Simulation summary

PdLiNa$_{2}$F$_{6}$ in P2$_{1}$/c by r²SCAN -> m(Pd) 0.61 μ_B
Pt$_{3}$Pd$_{12}$Fe in P4/mmm by r²SCAN -> m(Fe) 3.58 μ_B
RuCoZrSc in P4mm by r²SCAN -> m(Sc) -0.18 μ_B, m(Zr) -0.18 μ_B, m(Co) 1.28 μ_B
CsUPuO6 in Imma by r²SCAN -> m(Pu) 2.74 μ_B